DFT results

| Formula | Space group | Case | Functional | Remark | Result |
|---|---|---|---|---|---|
| tetragonal CuScTe$_2$ | No. 113 | - | r2SCAN+D3(BJ) | - | harmonic average of the effective mass of holes over crystal directions 0.263 m₀ |
| tetragonal PdTa | No. 129 | ε$_{biax}$ = +3% in the (001) plane | EAM (force field) | - | strain energy 9.738 meV atom⁻¹; mean in-plane stress σ$_∥$ (positive = tensile) 3.292 GPa |
| monoclinic InOsOCl$_4$ | No. 12 | - | r2SCAN+rVV10 | - | mean In-site bond distance (CN = 8) 3.001 Å |
| orthorhombic In$_6$Cu$_2$YLa | No. 38 | - | HISS+SOC | - | average DOS within approximately ±0.4 eV of the Fermi level 0.213 states/eV per atom; energy of mixing ΔE$_{mix}$ (reference states: LaCuIn$_3$ and YCuIn$_3$, both in space group I4mm) 3.584 meV atom⁻¹ |
| orthorhombic LiPd$_5$ | No. 65 | - | LDA | - | average DOS within approximately ±0.2 eV of the Fermi level 1.182 states/eV per atom |
| tetragonal HfLaAs | No. 129 | - | r²SCAN | - | ρ$_0$ × λ (∥ c) 29.08 10⁻¹⁶ Ω m² |
| orthorhombic NbWC$_2$ | No. 25 | lattice fixed to that of WMoC$_2$ | HISS | - | average DOS within approximately ±0.2 eV of the Fermi level 0.447 states/eV per atom; mean carrier speed at the Fermi energy 4.727 10⁵ m/s |
| trigonal Al$_2$GaAs$_3$ | No. 157 | - | PBEsol | - | calculated energy band gap 1.07 eV |
| Ba4Ge3O10 | I4/mmm | -1.5% uniaxial strain along [110] | optPBE-vdW | - | volume per atom 13.5 A^3/atom |
| tetragonal SbGaO$_2$S | No. 99 | - | LDA | - | B$_0$ 115 GPa |
| hexagonal GaPtMn | No. 194 | - | HSE06 | without LO-TO splitting | ω$_{max}$(Γ) 254 cm^-1 |
| cubic AlIrMnTa | No. 216 | - | r²SCAN | without LO-TO splitting | ω$_{max}$(Γ) 319 cm^-1 |